compound, symmetry, system, functional, remark, "uniaxial stress, positive in tension [GPa]"
In4N3As, P3m1, -3.6% uniaxial strain along [0001], HISS, -, -6.240
LaAgOSe, P4/nmm, -1% uniaxial strain along [001], PBEsol+D3, -, -0.727
Ga2Sb, "P63/mmc, no. 194", -1.2% uniaxial strain along [0001], HSE06 hybrid DFT, -, -1.522
Ba2LaTaO6, R-3, +1.6% uniaxial strain along [1-100], r2SCAN meta-GGA, "doubtful: the cells may differ in a second way, such as a distortion that only some of them made, so their differences needn't come from the stated change", 1.797
NbCr2C2, "R-3m, no. 166", +1.5% uniaxial strain along [1-100], r²SCAN+SOC, doubtful: this method may have relaxed the cell to another structure than the given one, 5.005
NbGa3, "I4/mmm, no. 139", -0.8% uniaxial strain along [001], r2SCAN meta-GGA, -, -2.094
Co2PdPt5, I4/mmm, +2.4% uniaxial strain along [001], MACE-MPA-0 (machine-learned potential), -, 4.320
Ti2Sn3S7Se3, "P3m1, no. 156", +1.5% uniaxial strain along [11-20], rVV10, -, 1.422